DFT results

Q: What does r2SCAN50+SOC give for SnPbBe2SeTe3 [Pm, no. 6]?
A: The volume is 27.9 Å3/atom.

Q: What does HSE06+D3 give for Y2Cl2IBr3 [P1, no. 1]?
A: The volume is 37.3 Å3/atom.

Q: What does LDA give for MgBeHg2Te4 [I-42m]?
A: The volume is 29.7 Å3/atom.

Task: estimate the SCAN+rVV10 result for CdSnPAs [I2_12_12_1, no. 24].
Answer: volume 26.6 Å3/atom

Task: estimate the r2SCAN result for Cd2MgS2Te [P3m1, no. 156].
Answer: volume 27.6 Å3/atom

Q: What does r2SCAN give for TaNb3V4Al4 [Pmm2, no. 25]?
A: The volume is 15.5 Å3/atom.

Task: estimate the vdW-DF-cx result for Pt3Si [Pm-3m, no. 221].
Answer: volume 14.5 Å3/atom

Task: estimate the GFN1-xTB (tight binding) result for In6NP2As3 [P3m1, no. 156].
Answer: volume 25.4 Å3/atom